First-principles data

a-InGaZnO4 model prepared by cooling at 3 K/ps, In atom (bonded to 5 O at 2.07 to 2.34 Å), quenched structure 4, no defects / r2SCAN with semicore states (remark: such values missed their lab check, which had only other elements; a learned potential made the glass) / ¹¹⁵In nuclear quadrupole coupling constant (C_Q): 271 MHz